At the DFT-PBEsol level, Cu<sub>3</sub>AgP<sub>8</sub> [P2<sub>1</sub>/c] shows a density of 4.66 g cm⁻³ and an E<sub>compound</sub> − E<sub>competing</sub> phases of 11 meV atom⁻¹.
According to DFT (r2SCAN), Na<sub>7</sub>Cr<sub>4</sub>O<sub>8</sub> [P-3m1] has a density of 3.42 g cm⁻³, an E<sub>compound</sub> − E<sub>competing</sub> phases of 62 meV atom⁻¹, a cohesive energy E<sub>c</sub> of 4.19 eV/atom and an electronic density of states at the Fermi level N(E<sub>F</sub>) of 0.05 per eV per atom.